DFT results

PBEsol gives In substituting for Hg (site 3 of 5) in Cd2Hg5Te7 (R3m) (20% In) (remark: doubtful) a lattice parameter c of 79.13 angstrom.
PBE gives lanthanum substituting for cerium in CeAuSn (P6$_{3}$mc) (dopant: La, 25%) (remark: doubtful) a lattice parameter c of 7.722 angstrom.
rev-vdW-DF2 gives PbTiCl$_{6}$ (R3) (remark: doubtful) a lattice parameter c of 16.49 angstrom.
PBE predicts that phosphorus substituting for tellurium (next to 1 Cd and 3 Zn) in Cd$_{2}$Zn$_{3}$Se$_{2}$Te$_{3}$ (R3m) (dopant: P, 11.1%) (remark: doubtful) has a lattice parameter c of 53.79 angstrom.
PBE predicts that germanium substituting for indium in InBP$_{2}$ (P-4m2) (1-in-8 replacement) (remark: doubtful) has a lattice parameter c of 5.544 angstrom.
PBEsol predicts that Zr$_{3}$WO$_{8}$ (P-4m2) (remark: doubtful) has a lattice parameter c of 10.04 angstrom.
PBE+D3(BJ) predicts that S (C2) has a lattice parameter c of 4.411 angstrom, a calculated density of 2.233 g/cc, an average distance from each atom to its closest neighbor of 2.077 angstrom and a mean nearest-neighbour (NN) distance of sulfur for a coordination number of 2 of 2.077 angstrom. Experimentally, S (octahedral (orthorhombic), Fddd) has a density of 2.07 g/cm³ (273 K).
PBEsol gives barium substituting for potassium (10-fold site) in K$_{4}$ZnP$_{2}$ (R-3m) (1-in-16 replacement) (remark: doubtful) a lattice parameter c of 25.85 angstrom.
LDA gives sulfur substituting for nitrogen (site 1 of 8) in ordered Ge$_{0.5}$Si$_{2.5}$N$_{4}$ (Pm) (1-in-24 replacement) (remark: doubtful) a lattice parameter c of 7.790 angstrom.
PBEsol predicts that indium substituting for calcium in ordered Sr$_{0.5}$Ca$_{0.5}$F$_{2}$ (R-3m) (-1.5% (0001) biaxial strain ({111} of the parent cubic lattice), 1 out of 4 replaced) (remark: doubtful) has a lattice parameter c of 19.75 angstrom.
PBEsol gives TiSn$_{3}$S$_{4}$Se$_{4}$ (R3m) (remark: doubtful) a lattice parameter c of 17.64 angstrom.
rev-vdW-DF2 gives antimony substituting for germanium (site 2 of 2) in InGe$_{2}$BiSe$_{5}$ (P3m1) (dopant: Sb, 25%) (remark: doubtful) a lattice parameter c of 16.48 angstrom.
PBE+D3(BJ) predicts that phosphorus substituting for tellurium (site 4 of 4) in ordered W$_{0.5}$Mo$_{0.5}$Te$_{2}$ (P2$_{1}$/m) (dopant: P, 12.5%) (remark: doubtful) has a lattice parameter c of 13.22 angstrom.
r2SCAN+D3(BJ) predicts that chlorine substituting for selenium (site 1 of 4) in BiSbSe$_{2}$Te (Cm) (1-in-12 replacement) has a lattice parameter c of 10.08 angstrom, an average distance from the dopant site to its 3 nearest neighbors of 2.969 angstrom and a relative change in volume per atom of 0.781 %.
PBE predicts that lutetium substituting for calcium in CaF$_{2}$ (I4/mmm) (+1% (001) epitaxial strain, dopant fraction 1/8) (remark: doubtful) has a lattice parameter c of 5.536 angstrom, an average distance from the dopant site to its 8 nearest neighbors of 2.294 angstrom and a relative change in volume per atom of 0.895 %.
PBEsol gives YLuO3 (R3c) (remark: doubtful) a lattice parameter c of 14.83 angstrom and a mean nearest-neighbour (NN) distance of lutetium for a coordination number of 6 of 2.229 angstrom.